1. α-cristobalite SiO₂(101) surface with 4.9 single silanol groups per nm², N atom (in C12H31MoN4; bonded to 2 C and Mo; N-C 1.45 to 1.46 Å, N-Mo 1.96 Å) of the adsorbed product of the step O-H* + Mo(NtBu)2(NMe2)2 → O-Mo(NtBu)(NHtBu)(NMe2)2*, surface concentration Γ = 0.61 nm⁻²: HSE06 ΔSCF on r2SCAN+rVV10 geometries (remark: its lab check passed, but had no case like this; the product may have lower forms) nitrogen 1s ionisation energy referred to the adsorbate-free surface's vacuum level after calibration against a single measured line 403.83 eV
2. clean β-Si₃N₄(0001) surface, surface N atom (bonded to H and 2 Si; 0.3 Å below the adsorbate-free surface's top heavy atom) beside reacted H2S (split into SH (on Si) and H (on N)), surface concentration Γ = 0.67 nm⁻²: PBEsol ΔSCF on r2SCAN+rVV10 geometries (remark: its lab check passed, but had no case like this; the surface is metastable, as it has a lower form; other products may be lower) nitrogen 1s ionisation energy referred to the adsorbate-free surface's vacuum level after calibration against a single measured line 403.42 eV, N 1s BE shift from the substrate signal 0.61 eV